compound	space group	system	theory	result
PdCu$_{6}$	R$\bar{3}$m	neutral Pd on the Cu site (site 3 of 3), 28 atoms per supercell	MGGAC	DOS near E$_{F}$ (about ±0.4 eV) 0.293 states/eV per atom
Ba$_{2}$SrWO$_{6}$	C2/m	(010) face, d$_{slab}$ = 6.0 Å	HSE06	ionization potential 5.3 eV
Ti$_{2}$Ge	I4/mcm	(101) face, d$_{slab}$ = 11.7 Å	SCAN+rVV10	WF 3.7 eV
Nb$_{3}$V$_{5}$	Cmmm	-	r2SCAN+D3(BJ)-ATM	average volume per atom 15 Å³ per atom
InSbSe$_{3}$	Cmc2$_{1}$	two-dimensional structure, 2-layer	LDA	conduction band minimum below the vacuum level 5.0 eV
RhPt5Pd4	P4/mmm	(110) surface, 7.8 Å film	r2SCAN+SOC	DOS near E$_{F}$ (about ±0.2 eV) 1.497 states/eV per atom
In$_{3}$Se$_{2}$	R$\bar{3}$m	(10$\bar{1}$1) face, d$_{slab}$ = 7.0 Å	r2SCAN	surface energy per unit area 0.5 J m⁻²
Cd5SSe2Te2	Cm	(010) surface, 6.6 Å film	PBEsol+D3	calculated bandgap energy 1.6 eV